Calculated properties

MACE-MPA-0 (machine-learned potential) predicts that hafnium cobalt carbide (HfCo3C2) [No. 191] has a formation enthalpy of -0.17 eV atom⁻¹.
PW91 predicts that intermetallic MnFeNi2 [No. 47] has a formation enthalpy of -0.08 eV atom⁻¹.
PBE+D3(BJ) predicts that S1 Se3 Ta1 W1 [No. 156] has a formation enthalpy of -0.74 eV atom⁻¹.
DFT (LDA) gives copper gallium indium oxide (Cu2GaInO4) [No. 164] (remark: doubtful: it includes the strain energy of another functional's geometry) a formation enthalpy of -1.36 eV atom⁻¹.
PBE+D3(BJ) predicts that vanadium tin sulfide (VSnS4) [No. 164] has a formation enthalpy of -0.65 eV atom⁻¹.
DFT-PBEsol gives HfZrCN [P4/mmm] a formation enthalpy of -1.52 eV atom⁻¹.
DFT-PBEsol gives Bi1 Ga2 In1 N2 [No. 156] a formation enthalpy of -0.06 eV atom⁻¹.
DFT-PBE gives intermetallic MnHg2Ga2 [No. 69] (remark: not the ground state; doubtful: it includes the strain energy of another functional's geometry) a formation enthalpy of 0.07 eV atom⁻¹.
PET-MAD-S 1.6 (machine-learned potential) predicts that Mo1 Re1 S2 Se2 [No. 156] (remark: doubtful: it includes the strain energy of another functional's geometry) has a formation enthalpy of -0.53 eV atom⁻¹.
DFT-PBE gives Li2HgPb [P63/mmc] a formation enthalpy of -0.20 eV atom⁻¹.
PET-MAD-S 1.6 (machine-learned potential) gives intermetallic WMoAgAl5 [No. 123] a formation enthalpy of -0.07 eV atom⁻¹.
PBE+D3(BJ) predicts that hafnium sulfide (HfS2) [No. 186] has a formation enthalpy of -1.69 eV atom⁻¹.
DFT-PBEsol gives C1 N2 Nb1 Ta2 [No. 6] a formation enthalpy of -1.01 eV atom⁻¹.
DFT-PBE gives Al1 Ge2 O6 Ta1 [No. 123] (remark: doubtful: it includes the strain energy of another functional's geometry) a formation enthalpy of -1.92 eV atom⁻¹.
DFT (r2SCAN) predicts that barium strontium lead oxide (BaSrPb2O6) [No. 123] has a formation enthalpy of -1.89 eV atom⁻¹.
DFT-PBE predicts that intermetallic AgIn4AuSn4 [No. 5] has a formation enthalpy of -0.04 eV atom⁻¹.
DFT-PBEsol predicts that O2 Pb1 Se1 Ti1 [No. 99] has a formation enthalpy of -1.81 eV atom⁻¹.
DFT-PBEsol gives scandium indium oxide (ScInO3) [No. 12] a formation enthalpy of -2.55 eV atom⁻¹.
DFT-PBE predicts that In4AlAs2Sb3 [R3m] (remark: doubtful: it includes the strain energy of another functional's geometry) has a formation enthalpy of -0.15 eV atom⁻¹.
SCAN gives potassium lead fluoride (K2PbF4) [No. 139] (remark: doubtful: it includes the strain energy of another functional's geometry) a formation enthalpy of -2.69 eV atom⁻¹.
DFT (LDA) gives tin germanide (Sn5Ge7) [No. 143] (remark: doubtful: it includes the strain energy of another functional's geometry) a formation enthalpy of 0.09 eV atom⁻¹.
DFT-PBEsol predicts that tungsten rhenium sulfide (WReS4) [No. 164] (remark: doubtful: it includes the strain energy of another functional's geometry) has a formation enthalpy of -0.61 eV atom⁻¹.
SevenNet-0 (machine-learned potential) gives titanium molybdenum nickel silicide (TiMo2NiSi4) [No. 6] (remark: doubtful: it relaxed to a cell whose proportions differ from the given one's by over 8%) a formation enthalpy of -0.56 eV atom⁻¹.
MS2 predicts that hexagonal Ni2In (remark: doubtful: it includes the strain energy of another functional's geometry) has a formation enthalpy of 0.01 eV atom⁻¹.